First-principles data

| Formula | Case | Method | Remark | BE(Ru 3d5/2) relative to the Fermi edge with single-line experimental calibration [eV] | XPS chemical shift of Ru 3d5/2 from the substrate component [eV] |
|---|---|---|---|---|---|
| Ru(0001)-(2×2) with 0.25 ML of O in hcp sites | surface Ru atom (bonded to 9 Ru, and to C of the adsorbate; 1.1 Å below the adsorbate-free surface's top heavy atom) beside reacted W(CO)6 (split into C5O5W (on Ru) and CO (on Ru)), areal coverage of 0.99 per square nanometer | RPBE ΔSCF on r²SCAN+rVV10 geometries | its lab check passed, but had no case like this; other products may be lower | 279.82 | -0.18 |